Computed values

Compound	Symmetry	Case	Method	Result
D03 Fe3Ga	-	Si(Fe) defect (next to 8 Fe), 4.17% Si	DFT-PBEsol	unit cell dimension a 5.658 angstrom; average of the 8 shortest interatomic distances from the doping site 2.390 angstrom; volumetric strain based on volume per atom -0.438 %
Co4IrNb	F-43m	-	DFT-r2SCAN	unit cell dimension a 6.674 angstrom